1. TmRhSn (P-62m, hexagonal): r²SCAN elastic stiffness constant C11 194 GPa, elastic stiffness constant C12 87.6 GPa, elastic stiffness constant C13 100 GPa, elastic stiffness constant C33 140 GPa, elastic stiffness constant C44 58.9 GPa
2. YAgSn2S4 (P2/m, monoclinic): r²SCAN elastic stiffness constant C11 91.7 GPa, elastic stiffness constant C12 42.2 GPa, elastic stiffness constant C13 56.9 GPa, elastic stiffness constant C22 104 GPa, elastic stiffness constant C23 50.7 GPa, elastic stiffness constant C33 107 GPa
3. Ti2NiIr2AuAl2 (P-4m2, tetragonal): r²SCAN elastic stiffness constant C11 251 GPa, elastic stiffness constant C12 157 GPa, elastic stiffness constant C13 176 GPa, elastic stiffness constant C33 283 GPa, elastic stiffness constant C44 93.3 GPa, elastic stiffness constant C66 113 GPa
4. ThCN (C2/m, monoclinic): r²SCAN elastic stiffness constant C46 4.5 GPa
5. C13H18Cl2FeN4O (P1, triclinic): r2SCAN+rVV10 elastic stiffness constant C45 -2.2 GPa, elastic stiffness constant C46 -1.5 GPa, elastic stiffness constant C56 -1.5 GPa
6. neodymium orthoborate (P-1, triclinic): r²SCAN elastic stiffness constant C45 -1.8 GPa, elastic stiffness constant C46 -8.0 GPa, elastic stiffness constant C56 -16.6 GPa
7. BiNbF10 (P-1, triclinic): r2SCAN+rVV10 elastic stiffness constant C11 49.9 GPa, elastic stiffness constant C12 13.0 GPa, elastic stiffness constant C13 4.4 GPa, elastic stiffness constant C22 36.1 GPa, elastic stiffness constant C23 4.8 GPa, elastic stiffness constant C33 25.7 GPa
8. NbAl2 (Cmmm, orthorhombic): r²SCAN elastic stiffness constant C44 86.4 GPa, elastic stiffness constant C55 121 GPa, elastic stiffness constant C66 94.5 GPa
9. NbNi2Rh (Pmmn): r²SCAN elastic stiffness constant C44 93.4 GPa, elastic stiffness constant C55 80.1 GPa, elastic stiffness constant C66 84.9 GPa
10. Sc3ZrRh (C2/m): r²SCAN elastic stiffness constant C46 -5.2 GPa
11. bismuth oxysulfide (Pnnm, orthorhombic): r²SCAN elastic stiffness constant C11 71.5 GPa, elastic stiffness constant C12 31.9 GPa, elastic stiffness constant C13 28.1 GPa, elastic stiffness constant C22 127 GPa, elastic stiffness constant C23 38.3 GPa, elastic stiffness constant C33 147 GPa
12. Rb2BaO2 (P21/c, monoclinic): r2SCAN+rVV10 elastic stiffness constant C44 8.7 GPa, elastic stiffness constant C55 7.6 GPa, elastic stiffness constant C66 7.5 GPa, elastic stiffness constant C15 -2.6 GPa, elastic stiffness constant C25 0.5 GPa, elastic stiffness constant C35 1.0 GPa
13. Ba3(BO3)Br3 (P-1, triclinic): r2SCAN+rVV10 elastic stiffness constant C24 2.5 GPa, elastic stiffness constant C25 -1.4 GPa, elastic stiffness constant C26 2.1 GPa, elastic stiffness constant C34 -1.3 GPa, elastic stiffness constant C35 -3.9 GPa, elastic stiffness constant C36 3.1 GPa
14. Ga8BiAs7 (F-43m, cubic): r²SCAN elastic stiffness constant C11 107 GPa, elastic stiffness constant C12 46.3 GPa, elastic stiffness constant C44 54.6 GPa
15. Cs2MoO2S2 (C2/c): r2SCAN+rVV10 elastic stiffness constant C44 9.9 GPa, elastic stiffness constant C55 4.3 GPa, elastic stiffness constant C66 6.1 GPa, elastic stiffness constant C15 3.6 GPa, elastic stiffness constant C25 1.9 GPa, elastic stiffness constant C35 3.0 GPa
16. Y2IrO6 (P21/c, monoclinic): r²SCAN elastic stiffness constant C46 3.7 GPa